Sc$_{2}$HfZr$_{3}$Al$_{6}$ intermetallic (#44); PET-OMAD-S (machine-learned potential); bulk modulus 92 GPa
Sc8Te3S5Se2 (P1); MACE-MPA-0 (machine-learned potential); bulk modulus 55 GPa
Sc$_{4}$TiN$_{5}$ (scandium titanium nitride) (#139); DFT (PBEsol); bulk modulus 227 GPa
rock-salt ZnSe; DFT-LDA; bulk modulus 90 GPa; vs measured: ZnSe (F-43m): bulk modulus = 62.5 GPa